1. Ni6In5Sn (R32), +2.25% shear strain between [0001] and [1-100]: PET-OMAD-S (machine-learned potential) lowest zone-center optical phonon frequency (negative if imaginary) 55.83 1/cm
2. In₅Ga₂Sb₃As₄ (R3m, #160), [0001] axis strained uniaxially by -1.2%: hybrid DFT (HSE06) theoretical Eg 0.00 eV
3. MgO2 (Cmcm): DFT (r2SCAN) atomic volume 10.1 Å3/atom
4. barium yttrium oxide (Ba₂Y₂O₅) (C2/m, #12): ωB97X theoretical Eg 9.25 eV
5. CuAlTe2 (R-3m): MACE-MPA-0 (machine-learned potential) lowest zone-center optical phonon frequency (negative if imaginary) 39.88 1/cm
6. AlBN₂ (P4̄m2, #115), P = 2.5 GPa: DFT (r2SCAN) cell length a 2.789 angstrom, cell length c 8.179 angstrom, ρ 3.436 g/cm^3, average nearest-neighbour interatomic distance 1.708 angstrom, smallest first-neighbour distance of aluminum 1.824 angstrom, distance from Al to its farthest first-shell neighbor 1.831 angstrom
7. calcium copper oxide (CaCuO₂) (P4/mmm, #123), +0.8% equibiaxial strain in (110): DFT-PBEsol theoretical Eg 0.00 eV [lab value: unstrained CaCuO2 (P4/mmm): band gap = 1.5 eV]
8. Ni6Cu2C (Fm-3m): PET-OMat-S (machine-learned potential) polycrystalline longitudinal sound velocity 5.837 km s⁻¹, transverse sound velocity vt of the polycrystalline aggregate 2.896 km s⁻¹, Debye temperature (elastic) 441.8 K
9. HfZrSnS6 (Cm): vdW-DF3-opt1 electron band mass 0.58 m_0
10. pyrophanite (MnTiO3) (R-3): mBEEF net spin moment 0.00 μB/atom
11. PbCd3SeTe3 (Pmm2): DFT-PBEsol theoretical Eg 1.00 eV
12. tetragonal SiS2 (I-42d), +0.8% biaxial strain in the (001) plane: GW (G₀W₀@r2SCAN) theoretical Eg 4.78 eV